Simulation summary

At the HSE06 on r2SCAN geometries level, a Ga atom (bonded to 6 O; 3.51 Å from the defect) at an O vacancy holding one H (charge +1; as H on metal; the missing O was bonded to 2 In and 2 Zn; nearest metals Zn at 1.8 Å, Zn at 1.8 Å, In at 2.6 Å, In at 2.7 Å and Ga at 2.8 Å) in a-InGaZnO4 model prepared by cooling at 270 K/ps (remark: such values missed their lab check; a learned potential made the glass; the sign means little, as η is near 1) shows a gallium-71 quadrupolar coupling C_Q of 8.8 MHz.